First-principles data

1. Mg3Y2Au4 (P-3m1, No. 164): PBEsol elastic tensor component C33 81.87 GPa, elastic tensor component C44 16.58 GPa, VRH Poisson's ratio 0.412, longitudinal sound velocity vl (polycrystalline) 3.261 km/s, polycrystalline transverse sound velocity 1.259 km/s, elastic Debye temperature θD 155.5 K